First-principles data

Q: What does scalar-relativistic PBE0 give for an isolated neutral Ar–Sb atom pair (lowest electronic state found, classical scattering by the repulsive part of the potential, by centre-of-mass energy) (remark: not checked against measurements)?
A: The transport cross-section σtr at E = 100 eV is 4.70 Å², the transport cross-section σtr at E = 300 eV is 2.75 Å², the transport cross-section σtr at E = 1000 eV is 1.40 Å² and the transport cross-section σtr at E = 3000 eV is 0.681 Å².

Q: What does DD-RSH-CAM give for an Al interstitial defect in tetragonal perovskite PbTiO3 (remark: a lower state may be missing; this method missed its lab check on levels)?
A: The E_ZPL (hole capture, initial charge +2) is 2.55 eV, the reorganization energy for hole capture by the q = +2 defect is 1.21 eV, the average phonon energy for hole capture in charge state +2 is 79 meV, the lower bound on the Huang–Rhys factor S for hole capture in charge state +2 is 15.3, the classical barrier height Eb for nonradiative h⁺ capture at q = +2 is 0.37 eV and the peak photon energy emitted if hole capture by the +2 charge state is radiative is 1.34 eV.

Task: estimate the r2SCAN-D4//PBE0-D3(BJ) result for the gas-phase reaction Se(NEt2)2 → Se(NHEt)(NEt2) + C2H4 (remark: not checked against measurements).
Answer: enthalpy of reaction at 298 K 81.9 kJ mol⁻¹

Q: What does r2SCAN molecular dynamics give for the recoil ejection of O from the surface of bare (-111)-oriented monoclinic ZrO2 surface (kick along the outward normal to the O atom, which has 3 O-Zr bonds to the surface and lies 0.45 Å below the highest atom, 1.33 nm² cell at 0 K, one trajectory after a recoil of 10.53 eV)?
A: The oxygen height increase Δh at 4.86 fs is 0.54 Å, the oxygen height increase Δh at 10.25 fs is 1.07 Å, the oxygen height increase Δh at 15.64 fs is 1.51 Å, the oxygen height increase Δh at 23.83 fs is 2.04 Å, the oxygen height increase Δh at 33.71 fs is 2.57 Å and the oxygen height increase Δh at 43.21 fs is 3.00 Å.

Q: What does HSE06 on r2SCAN geometries give for an O atom (bonded to 1 In and 2 Ga; 3.27 Å from the defect) at an O vacancy (charge 0; the missing O was bonded to 1 In, 1 Ga and 2 Zn; nearest metals Zn at 1.7 Å, Ga at 1.8 Å, Zn at 2.3 Å, In at 2.4 Å and Zn at 2.9 Å) in a-InGaZnO4 (cooling rate 3 K/ps) (remark: such values missed their lab check; a learned potential made the glass)?
A: The ¹⁷O quadrupole coupling C_Q (eQV_zz/h) is 4.36 MHz.

Task: estimate the rev-vdW-DF2 result for the reaction Rh(hfac)(CO)* → Rh(CO)* + hfac* on Rh(211) (hfac: hexafluoroacetylacetonate) (remark: this method puts whole depositions too far uphill).
Answer: reaction energy with each species adsorbed separately -0.12 eV

Task: estimate the DFT-LDA result for polar orthorhombic (Pca21) Hf0.5Zr0.5O2 with Al on 6.25% of the cation sites and Ta on 6.25% of the cation sites (stress-free, one quasi-random Hf14Zr14Al2Ta2O64 cell, single domain, axis 1 the long one and 3 along the polarization as counted from fluorite) (remark: not checked against measurements).
Answer: piezoelectric charge coefficient (d33) -2.8 pm/V, piezoelectric charge coefficient (d31) -3.0 pm/V, piezoelectric charge coefficient (d32) -2.1 pm/V, piezoelectric charge coefficient (d15) -3.2 pm/V, piezoelectric charge coefficient (d24) 9.4 pm/V and effective d33,f of a film clamped by its substrate, along c -4.39 pm/V

Q: What does r2SCAN-D4//PBE0-D3(BJ) give for the gas-phase reaction Mo(Me-amd)3 + NH3 → Mo(NH2)(Me-amd)2 + HMe-amd (Me-amd: N,N'-dimethylacetamidinato) (remark: not checked against measurements; a ground state's spin is unsure)?
A: The enthalpy of reaction at 298 K is 99.5 kJ mol⁻¹.

Task: estimate the PBE0-D3(BJ) result for the gas-phase reaction AlCl2(NEtMe) → AlCl2 + NEtMe (remark: not checked against measurements).
Answer: BDE_298 365.5 kJ mol⁻¹ and ΔS_rxn at 298 K and 1 bar 187 J/(mol K)

Task: estimate the r2SCAN meta-GGA result for an O atom (bonded to 4 In; 3.68 Å from the defect) at an O vacancy (charge +2; the missing O was bonded to 4 In; nearest metals In at 2.0 Å, In at 2.4 Å, In at 2.5 Å, In at 2.7 Å and In at 3.2 Å) in non-crystalline In2O3 (remark: such values missed their lab check; a learned potential made the glass; includes a lasting rearrangement of the glass).
Answer: ¹⁷O quadrupole coupling C_Q (eQV_zz/h) 2.14 MHz and asymmetry parameter η of the electric field gradient tensor 0.65

Q: What does r2SCAN ΔSCF on r2SCAN+rVV10 geometries give for a surface Ru atom (bonded to 9 Ru, and to C of the adsorbate; 0.1 Å above the adsorbate-free surface's top heavy atom; one of 2 alike) beside reacted GaEt3 (split into C2H5Ga (on Ru) and 2 × C2H5 (on Ru)) on bare Ru(0001) surface (coverage 0.99 per nm²) (remark: its lab check passed, but had no case like this; other products may be lower)?
A: The Ru 3d5/2 BE (vs. EF, one-point calibration to experiment) is 279.76 eV, the ΔEB(Ru 3d5/2) relative to the substrate line is -0.23 eV, the Ru 3d5/2 CLS in the initial-state approximation, relative to the substrate peak is -0.18 eV and the Ru 3d5/2 final-state shift vs. the substrate line is -0.05 eV.

Q: What does rev-vdW-DF2 give for an antiparallel SnSe2 homobilayer with the stacking sequence AbC CbA (sites lettered from the bottom, anions in capitals) (remark: not checked against measurements; sensitive to the choice of valence shells)?
A: The stacking energy with respect to AbC AcB is 107.55 meV per unit cell and the spacing of the atomic planes bounding the van der Waals gap is 3.804 Å.

Task: estimate the harmonic transition-state theory on rev-vdW-DF2 result for the reaction step from Al(CH3)2* and MoBr4* to Al(CH3)2Br* and MoBr3* on the Mo(110) facet (remark: this method missed its lab check on barriers; only an estimate, as no saddle converged; a reactant or product has no intact minimum).
Answer: log10 k_fwd (s⁻¹ per site, unit coverages) at 200 °C 3.6, log10 k_fwd (s⁻¹ per site, unit coverages) at 300 °C 5.0 and log10 k_fwd (s⁻¹ per site, unit coverages) at 400 °C 6.0

Task: estimate the HSE06 hybrid DFT result for an O vacancy (charge +1; the missing O was bonded to 3 In and 1 Zn; nearest metals Zn at 2.0 Å, In at 2.1 Å, In at 2.5 Å, In at 3.0 Å and Zn at 3.6 Å) in amorphous InGaZnO_x (In/Ga/Zn molar ratio 4/2/3) (remark: not checked against measurements; a learned potential made the glass; it may ionize in a larger cell).
Answer: Eq − ½(E_(q−1) + E_(q+1)) (> 0: charge state q never stable) 0.95 eV

Task: estimate the RPBE//rev-vdW-DF2 result for the reaction TiCpCl3(g) + 3/2 [AlCl3]2(g) + 9/2 H2(g) → TiAl(s) + AlCp(g) + AlCl3(g) + 9 HCl(g) (remark: this method missed its lab check, putting depositions too far uphill).
Answer: ΔEel for the reaction 11.48 eV, reaction free energy at 200 °C with each gas at 1 bar 8.47 eV, reaction free energy at 300 °C with each gas at 1 bar 7.87 eV and reaction free energy at 400 °C with each gas at 1 bar 7.28 eV

Q: What does DFT (PBEsol) give for interstitial B diffusion in face-centered cubic Pt (path: the lowest for long-range travel) (remark: this method missed its lab check)?
A: The diffusion barrier at -1.5% volume change under isotropic (hydrostatic) strain is 1.408 eV, the diffusion barrier at +1.5% volume change under isotropic (hydrostatic) strain is 1.268 eV, the migration energy at -2% biaxial strain in the (111) plane for the most favorable orientation is 1.161 eV, the migration energy at -1% strain under uniaxial stress along [100], most favorable orientation is 1.337 eV and the migration energy at +1% strain under uniaxial stress along [100], most favorable orientation is 1.320 eV.

Q: What does r2SCAN+rVV10 give for Ta adatom on a free-standing 1H-MoS2 monolayer containing a single top-layer S vacancy (where it lands from above, in a periodic sheet of 80 atoms)?
A: The highest occupied level relative to vacuum on the atom side is -4.69 eV and the ε_LUMO relative to E_vac on the atom's side is -4.16 eV.

Q: What does rev-vdW-DF2 on r2SCAN+rVV10 geometries give for one H2O molecule in amorphous Al2O3 (remark: not checked against measurements; a learned potential made the glass; for the intact gas, which may also react with the glass; may be too low, as a cell with no path isn't counted; in some cells the gas reacts beyond the saddle, or a lower path may be missing)?
A: The barrier to permeation (highest point of the easiest path through the glass, relative to the free gas, median from one cell) is 2.27 eV and the barrier to diffusion (highest point of the easiest path through the glass, relative to the lowest site, median from one cell) is 3.23 eV.

Task: estimate the r2SCAN+rVV10 result for the reaction Ru(EtCp)2 → C14H17Ru* + H* (by C-H scission; Ru(EtCp)2 = bis(ethylcyclopentadienyl)ruthenium) at a full inhibitor layer of pyridine (bound by pyridine → C5H4N* + ½ H2; 4.7 per nm²), less one molecule per cell, on pristine Cu(111) (1.48 nm² cell) (remark: not checked against measurements).
Answer: adsorbed-product state energy with respect to the isolated reactants 0.54 eV

Task: estimate the r2SCAN+rVV10 result for one HCl molecule in CH2-bridged OSG (SiCOH) with CH2 at 25% of the bridging sites (modeled as Si32C16O48H32) (at one cell's lowest site, centred 2.99 Å from the nearest atom of the undisturbed glass, closest contact H to O 1.77 Å, at rest) (remark: the glass is a bond-switching model).
Answer: total Bader charge of the molecule -0.03 e, intramolecular bond distance 1.314 Å, greatest distance moved by any atom of the glass 0.06 Å and distortion energy of the glass matrix 0.03 eV

Task: estimate the r2SCAN meta-GGA result for interstitial Mn in Ti in P63/mmc (remark: not checked against measurements).
Answer: E_sol(Mn) vs. bulk Mn 1.63 eV

Task: estimate the HSE06-D3(BJ)//r2SCAN+rVV10 result for the reaction O-H* + Ru(acac)3 → O-Ru(acac)2* + Hacac (Ru(acac)3 = tris(acetylacetonato)ruthenium) at a full inhibitor layer of bis(dimethylamino)dimethylsilane (bound by SiMe2(NMe2)2 + H* → SiC4H12N* + C2H7N; 2.1 per nm²) on amorphous SiO2 surface bearing 4.1 OH groups per nm² (1.45 nm² cell) (remark: not checked against measurements; crowded by its periodic images; one patch of a glass that a learned potential made; the slab has a lower form).
Answer: Ea from the adsorbed state 3.35 eV

Task: estimate the HSE06-D3(BJ)//r2SCAN+rVV10 result for tetrakis(dimethylamido)zirconium adsorbed on amorphous HfO2 with 6.7 OH per nm² (1.19 nm² cell) (remark: not checked against measurements; one patch of a glass that a learned potential made).
Answer: non-dissociative adsorption energy (negative if bound) -1.18 eV

Task: estimate the RPBE + transition-state theory with r2SCAN vibrations result for Al on Lu's site paired with one Lu vacancy in Al3Lu in Pm-3m (remark: the same calculation in r2SCAN missed its lab check on diffusion in compounds; a lower path may exist).
Answer: lg D of the migrating defect, D in cm² s⁻¹, 300 °C -25.5